| Compound | Symmetry | Case | Functional | Result |
|---|---|---|---|---|
| tetragonal SnSbO4 | I-4m2 | using the SnBiO4 cell parameters | r2SCAN | mean distance to the nearest neighbour 2.140 Å; mean distance from the Sb site to its 6 nearest neighbours 2.153 Å |
| tetragonal Au4NbCd3 | P4/mmm | using the Mg3NbAu4 cell parameters | PBEsol | mean distance to the nearest neighbour 2.823 Å; mean distance from the Cd site to its 12 nearest neighbours 2.919 Å |
| tetragonal Ti4MoN5 | I4/mmm | using the HfTi4N5 cell parameters | r2SCAN | mean distance to the nearest neighbour 2.138 Å; mean distance from the Mo site to its 6 nearest neighbours 2.170 Å |
| Ni2SSe | P-4m2 | on the lattice of Pt2SSe | r2SCAN | mean distance to the nearest neighbour 2.353 Å; mean distance from the Ni site to its 4 nearest neighbours 2.382 Å |